Calculated properties

With LDA, we obtain for a two-dimensional crystal of Sb$_2$CrS$_6$ (C2/m, monoclinic) (1L nanosheet) an E$_{vac}$ − E$_F$ of 5.61 eV.
With HSE12s, we obtain for a film, in (100) orientation, of MgHfZn (approximately 8 Å thick, with In on the outermost Mg sites) (remark: doubtful: this k-mesh is coarse for a metal) an E$_{vac}$ − E$_F$ of 4.01 eV.
With HSE06+D3(BJ), we obtain for Pt2SeS2Te (P1) (remark: doubtful: it includes the strain energy of another functional's geometry) a formation energy referenced to the Cm phases of Pt$_2$Se$_3$Te and Pt$_2$S$_3$Te of 3.136 meV/atom.
With HSE06, we obtain for the (110) surface of CsRb4Br5 (I4/mmm) (3.5 Å film) a specific surface energy of 0.10 J/m².
Calculations on Zn substituting for Sn in Sc4Au3Sn (R-3m) (1 in 4) with optB88-vdW (remark: doubtful: it includes the strain energy of another functional's geometry) yield a substitutional energy of 0.00 eV.
With HSE03, we obtain for Mg15Si (P-6m2) an average DOS within approximately ±0.4 eV of the Fermi level of 0.359 states/eV per atom.
Calculations on a (100) film of Mn2Pt5Zn (about 8 Å thick ({110} on the underlying cubic axes)) with HSE06 yield a computed band gap of 0.00 eV.
With vdW-DF-C09, we obtain for Ba$_2$MgAu(11-20) (R3m, rhombohedral) (t$_{film}$ = 19.0 Å) (remark: doubtful: it includes the strain energy of another functional's geometry) a specific surface energy of 0.72 J/m².
With TPSS, we obtain for Li$_3$Hg$_2$In$_3$Se$_6$S$_2$ (P1, triclinic) (remark: doubtful: it includes the strain energy of another functional's geometry) a formation energy referenced to the P-4 phases of Li$_3$Hg$_2$In$_3$Se$_8$ and Li$_3$Hg$_2$In$_3$S$_8$ of 1.761 meV/atom.
Calculations on TaW$_5$ (C2/m, monoclinic) with PBEsol yield an average DOS within approximately ±0.2 eV of the Fermi level of 0.380 states/eV per atom, a shear modulus (VRH average) of 144.1 GPa, a Hill-averaged Young's modulus of 373.3 GPa, a Poisson's ratio (Hill) of 0.296, a speed of sound (longitudinal, polycrystalline) of 5.100 km s⁻¹ and a v$_t$ (polycrystal) of 2.747 km s⁻¹.
With r²SCAN, we obtain for HfWTi$_2$O$_8$(010) (Cmmm, orthorhombic) (t$_{film}$ = 10.0 Å) a specific surface energy of 0.71 J/m².
Calculations on IrPb (Cmcm, orthorhombic) with LDA (remark: doubtful: it includes the strain energy of another functional's geometry) yield a formation enthalpy of 0.41 eV per atom.